Calculated properties

| compound | symmetry | system | theory | remark | E_surf [J/m²] |
|---|---|---|---|---|---|
| La₂NiAl₄Ge₂ (lanthanum nickel aluminum germanide) | I4/mmm | (101) surface, slab thickness = 8.3 Å | DFT-HSE06 | doubtful: it includes the strain energy of another functional's geometry | 1.17 |
| intermetallic Mn₃Fe₄ | I4mm | (100) surface, slab thickness = 3.7 Å | DFT-r2SCAN | doubtful: it includes the strain energy of another functional's geometry | 1.90 |
| intermetallic HfCuZn | P6̄2m | (101̄0) surface, slab thickness = 17.5 Å | vdW-DF3-opt2 | doubtful: it includes the strain energy of another functional's geometry | 2.37 |
| RbCaCl₃ (rubidium calcium chloride) | R3c | (112̄0) surface, slab thickness = 11.3 Å | DFT-HSE06 | - | 0.25 |
| intermetallic VRh₂Pt | Ama2 | (100) surface, slab thickness = 8.6 Å | DFT-HSE06 | doubtful: it includes the strain energy of another functional's geometry | 2.31 |
| MoCoP | Pnma | (100) surface, 8.6 Å film | DFT-PBEsol | - | 3.29 |
| Sr2Pt2In | C2/c | (010) surface, 11.9 Å film | GAM | doubtful: it includes the strain energy of another functional's geometry | 0.76 |
| ordered Mg₀.₂Cd₀.₈Se | Cm | (010) surface, slab thickness = 4.3 Å | r²SCAN+D4 | doubtful: it includes the strain energy of another functional's geometry | 0.41 |